First-principles data

r2SCAN+rVV10 on r2SCAN geometries gives one excess Ir atom in hydrogenated a-SiN at 20 at.% H (electron chemical potential at midgap) (remark: not checked against measurements; the glass is a bond-switching model; no lower charge was tried) an equilibrium charge state of -1 e. CCSD(T)//PBE0-D3(BJ) gives the gas-phase reaction AsH2(NHMe) → AsH3 + HN=CH2 (remark: not checked against measurements) an enthalpy of activation at 298 K (one step) of 261.7 kJ mol⁻¹. ωB97M-V with measured sublimation enthalpies and rev-vdW-DF2's formation energy of the solid gives the reaction Co(acac)3(g) + AlI3(g) + 15/2 H2(g) → CoAl(s) + 6 CO(g) + 3/2 I2(g) + 9 CH4(g) (acac: acetylacetonate) (remark: this method missed its lab check) a heat of reaction at 298 K (ΔH) of -0.25 eV. transition-state theory on optB88-vdW//r2SCAN+rVV10 gives ZrCl4 adsorbed on a full inhibitor layer of aniline (bound by aniline → C6H6N* + ½ H2; 2.0 per nm²), less one molecule per cell, on bare (110) face of tungsten (supercell area of 1.48 nm²) (remark: not checked against measurements; with estimated vibrations) an Arrhenius activation energy for molecular desorption (250 °C) of 3.35 eV, a log10(k_des/s⁻¹) for molecular desorption at 150 °C of -22.2, a log10(k_des/s⁻¹) for molecular desorption at 250 °C of -14.6 and a log10(k_des/s⁻¹) for molecular desorption at 350 °C of -9.4. PBEsol gives Ga2O3 (gallium sesquioxide) in C2/m, #12 (β-gallia structure, lattice parameters b < c < a, monoclinic angle 104°, uniaxially strained normal to the (001) plane, laterally clamped) (remark: not checked against measurements; in r2SCAN an instability sets in before the peak) a theoretical strength σth without Poisson contraction (uniaxial strain, first Cauchy stress peak) of 28.7 GPa and a critical engineering strain εc at peak tensile stress of 12 %. ωB97M-V//ωB97X-D3(BJ) gives gaseous ZnCpMe (name: (cyclopentadienyl)(methyl)zinc) a ΔE for cation relaxation from the neutral equilibrium structure to a rearranged structure of -0.42 eV. PBEsol gives Sn-doped polar orthorhombic HfO2 (Pca2₁) with Sn on 12.5% of cation sites (at zero stress, single quasirandom Hf28Sn4O64 supercell without domain walls, tensor axes: 1 long axis, 3 along P (P = 0 in fluorite)) (remark: not checked against measurements) a C44 of 89 GPa, a C55 of 81 GPa and a C66 of 126 GPa. PBEsol gives BaSn5 in P6/mmm, #191 (crystal structure from r2SCAN) an a-axis ρ₀λ figure of merit in the constant-mean-free-path approximation of 10.1 ×10⁻¹⁶ Ω m², a c-axis ρ₀λ figure of merit in the constant-mean-free-path approximation of 32.0 ×10⁻¹⁶ Ω m² and a product of bulk resistivity and electron mean free path ρ0λ (constant λ, conductivity averaged over directions) of 13.0 ×10⁻¹⁶ Ω m².